DFT results

Nb₂W₂Mo intermetallic (I4/mmm), under biaxial strain of +3% in the (001) plane
functional: DFT (LDA)
lattice constant a: 3.264 Å
lattice constant c: 15.59 Å
density: 12.98 g/cm³
mean distance to the nearest neighbour: 2.766 Å
shortest distance from Mo to its first shell of neighbours: 2.779 Å
longest distance from Mo to its first shell of neighbours: 2.779 Å

SrCaPt3O8 (R3m)
functional: DFT-PBE
lattice constant a: 6.351 Å
lattice constant c: 15.76 Å
density: 7.609 g/cm³
mean distance to the nearest neighbour: 2.097 Å

MoN (molybdenum mononitride) (P6₃/mmc), pressurized to 12 GPa
functional: DFT-PBE
lattice constant a: 2.826 Å
lattice constant c: 11.32 Å
density: 9.329 g/cm³
mean distance to the nearest neighbour: 2.145 Å
shortest distance from Mo to its first shell of neighbours: 2.129 Å
longest distance from Mo to its first shell of neighbours: 2.191 Å
expt.: MoN (hexagonal) at ambient pressure: density 9.18 g/cm³ (theoretical (full) density)

magnesium zinc oxide (MgZnO₂) (P4/mmm)
functional: DFT-PBE
lattice constant a: 3.040 Å
lattice constant c: 4.290 Å
density: 5.096 g/cm³
mean distance to the nearest neighbour: 2.145 Å
shortest distance from Zn to its first shell of neighbours: 2.145 Å
longest distance from Zn to its first shell of neighbours: 2.150 Å

Cd4HgS5 (P3m1), -0.8% uniaxial strain along [0001]
functional: DFT-PBEsol
lattice constant a: 4.149 Å
lattice constant c: 33.39 Å
density: 5.407 g/cm³
mean distance to the nearest neighbour: 2.527 Å
shortest distance from Hg to its first shell of neighbours: 2.539 Å
longest distance from Hg to its first shell of neighbours: 2.547 Å
expt.: unstrained Cd4HgS5 (phase not stated): density 5.492 g/cm³ (orthorhombic, X-ray density from lattice parameters)

RbNb2O5 (Cmmm), -1.5% biaxial strain in the (001) plane
functional: DFT (r2SCAN)
lattice constant a: 4.084 Å
lattice constant b: 12.33 Å
lattice constant c: 3.945 Å
density: 5.871 g/cm³
mean distance to the nearest neighbour: 2.098 Å
shortest distance from Nb to its first shell of neighbours: 1.969 Å

Al2NP (P-3m1)
functional: rev-vdW-DF2
lattice constant a: 2.999 Å
lattice constant c: 6.111 Å
density: 3.452 g/cm³
mean distance to the nearest neighbour: 2.216 Å

InScN2 (P4/mmm)
functional: DFT-PBEsol
lattice constant a: 3.220 Å
lattice constant c: 4.607 Å
density: 6.529 g/cm³
mean distance to the nearest neighbour: 2.277 Å

LuBiTi2O6 (P4/mmm), at 4 GPa
functional: DFT (LDA)
lattice constant a: 3.794 Å
lattice constant c: 7.768 Å
density: 8.551 g/cm³
mean distance to the nearest neighbour: 2.046 Å
shortest distance from O to its first shell of neighbours: 1.874 Å
longest distance from O to its first shell of neighbours: 2.010 Å

TaNb₅As₂P₄ (Imm2), under biaxial strain of +0.5% in the (001) plane
functional: DFT-PBEsol
lattice constant a: 3.371 Å
lattice constant b: 3.374 Å
lattice constant c: 34.07 Å
density: 7.878 g/cm³
mean distance to the nearest neighbour: 2.536 Å
shortest distance from Nb to its first shell of neighbours: 2.513 Å

SnGe6Si (P3m1)
functional: DFT (LDA)
lattice constant a: 4.024 Å
lattice constant c: 13.24 Å
density: 5.210 g/cm³
mean distance to the nearest neighbour: 2.437 Å

Si₃GeSn₂ (Imm2), under biaxial strain of +1% in the (001) plane
functional: DFT-PBEsol
lattice constant a: 4.161 Å
lattice constant b: 4.176 Å
lattice constant c: 17.38 Å
density: 4.337 g/cm³
mean distance to the nearest neighbour: 2.507 Å
shortest distance from Ge to its first shell of neighbours: 2.458 Å

magnesium iron selenide (MgFe₃Se₄) (P4̄m2), magnetic ordering: ferromagnetic
functional: rev-vdW-DF2
lattice constant a: 3.863 Å
lattice constant c: 10.87 Å
density: 5.200 g/cm³
mean distance to the nearest neighbour: 2.413 Å

Sr2HfTiO6 (Pmm2)
functional: DFT-PBEsol
lattice constant a: 4.022 Å
lattice constant b: 7.947 Å
lattice constant c: 4.079 Å
density: 6.338 g/cm³
mean distance to the nearest neighbour: 2.087 Å

FeNi₂ intermetallic (Fmmm)
functional: DFT-PBE
lattice constant a: 3.556 Å
lattice constant b: 3.558 Å
lattice constant c: 10.59 Å
density: 8.592 g/cm³
mean distance to the nearest neighbour: 2.503 Å
expt.: FeNi2 (awaruite, Pm-3m): density 8.1 g/cm³ (natural mineral, specific gravity, minor Co, S and SiO2)

Cd₃SeTe₂ (Imm2), under biaxial strain of -0.75% in the (010) plane
functional: DFT (r2SCAN)
lattice constant a: 4.510 Å
lattice constant b: 13.72 Å
lattice constant c: 6.352 Å
density: 5.671 g/cm³
mean distance to the nearest neighbour: 2.716 Å
shortest distance from Se to its first shell of neighbours: 2.659 Å

cesium nickel zinc fluoride (Cs₃Ni₂ZnF₉) (P6₃/mmc)
functional: PBE+U
lattice constant a: 6.147 Å
lattice constant c: 14.79 Å

In₂Al₄NP₅ (Cm), uniaxial strain ∥ [100]: -0.75%
functional: DFT (r2SCAN)
lattice constant a: 19.94 Å
lattice constant b: 3.837 Å
lattice constant c: 6.655 Å
density: 3.487 g/cm³
mean distance to the nearest neighbour: 2.251 Å
shortest distance from In to its first shell of neighbours: 2.227 Å

zirconium niobium titanium silicide (Zr₃NbTi₄Si₈) (Pmm2), under biaxial strain of +1.6% in the (010) plane
functional: DFT-PBE
lattice constant a: 3.799 Å
lattice constant b: 7.520 Å
lattice constant c: 9.154 Å
density: 4.971 g/cm³
mean distance to the nearest neighbour: 2.645 Å
shortest distance from Ti to its first shell of neighbours: 2.594 Å

barium aluminum zirconium oxide (BaAl₂ZrO₆) (R32), pressurized to 4.5 GPa
functional: DFT-PBEsol
lattice constant a: 5.312 Å
lattice constant c: 12.99 Å
density: 5.940 g/cm³
mean distance to the nearest neighbour: 1.982 Å
shortest distance from Al to its first shell of neighbours: 1.860 Å
longest distance from Al to its first shell of neighbours: 1.995 Å

CaCr₂CGe (Cmcm)
functional: DFT-PBE
lattice constant a: 3.974 Å
lattice constant b: 10.52 Å
lattice constant c: 7.090 Å

lithium lanthanum zinc germanide (LiLaZn₄Ge₄) (P4mm), uniaxial strain ∥ [110]: -3%
functional: DFT-PBEsol
lattice constant a: 4.196 Å
lattice constant c: 10.56 Å
density: 6.237 g/cm³
mean distance to the nearest neighbour: 2.584 Å
shortest distance from Ge to its first shell of neighbours: 2.379 Å
longest distance from Ge to its first shell of neighbours: 2.593 Å

bismuth manganese sulfide (BiMnS₃) (C2/m), under biaxial strain of +2.25% in the (010) plane
functional: rev-vdW-DF2
lattice constant a: 6.555 Å
lattice constant b: 10.73 Å
lattice constant c: 6.725 Å
density: 5.377 g/cm³
mean distance to the nearest neighbour: 2.405 Å
shortest distance from Bi to its first shell of neighbours: 2.704 Å

Li₂TaPO₆ (P4/m), pressurized to 8 GPa
functional: DFT-PBE
lattice constant a: 4.954 Å
lattice constant c: 3.800 Å
density: 5.729 g/cm³
mean distance to the nearest neighbour: 1.862 Å
shortest distance from Li to its first shell of neighbours: 2.309 Å
longest distance from Li to its first shell of neighbours: 2.477 Å

cobalt zinc oxide (CoZn₄O₅) (P3m1)
functional: PBE+U
lattice constant a: 3.286 Å
lattice constant c: 26.49 Å

Sn₂SiGe₃ (Cm), uniaxial strain ∥ [010]: +0.5%
functional: DFT (r2SCAN)
lattice constant a: 15.63 Å
lattice constant b: 4.191 Å
lattice constant c: 9.962 Å
density: 5.120 g/cm³
mean distance to the nearest neighbour: 2.504 Å
shortest distance from Ge to its first shell of neighbours: 2.386 Å

SnGe₄Si (Imm2), under biaxial strain of -1% in the (001) plane
functional: DFT-PBEsol
lattice constant a: 4.047 Å
lattice constant b: 4.063 Å
lattice constant c: 17.48 Å
density: 5.054 g/cm³
mean distance to the nearest neighbour: 2.470 Å
shortest distance from Si to its first shell of neighbours: 2.432 Å

RuCo2Ni2Si10 (I4mm)
functional: DFT-PBEsol
lattice constant a: 3.784 Å
lattice constant c: 27.44 Å
density: 5.218 g/cm³
mean distance to the nearest neighbour: 2.309 Å
shortest distance from Ni to its first shell of neighbours: 2.296 Å
longest distance from Ni to its first shell of neighbours: 2.356 Å

MnFe2Ni9 (P-3m1)
functional: DFT-PBEsol
lattice constant a: 4.943 Å
lattice constant c: 6.057 Å
density: 9.003 g/cm³
mean distance to the nearest neighbour: 2.462 Å
shortest distance from Ni to its first shell of neighbours: 2.458 Å
longest distance from Ni to its first shell of neighbours: 2.486 Å

calcium magnesium chloride (CaMgCl₄) (C2/m), uniaxial strain ∥ [010]: +1%
functional: PBE+D3(BJ)
lattice constant a: 13.34 Å
lattice constant b: 3.874 Å
lattice constant c: 6.690 Å
density: 2.286 g/cm³
mean distance to the nearest neighbour: 2.554 Å
shortest distance from Cl to its first shell of neighbours: 2.490 Å

Sr2TiSnO6 (P4/mmm)
functional: DFT-PBEsol
lattice constant a: 3.986 Å
lattice constant c: 7.935 Å
density: 5.767 g/cm³
mean distance to the nearest neighbour: 2.121 Å

HfZrO₄ (HZO) (P4̄m2), under biaxial strain of -0.8% in the (001) plane
functional: DFT-PBE
lattice constant a: 3.577 Å
lattice constant c: 5.273 Å
density: 8.215 g/cm³
mean distance to the nearest neighbour: 2.064 Å
shortest distance from Hf to its first shell of neighbours: 2.058 Å
longest distance from Hf to its first shell of neighbours: 2.058 Å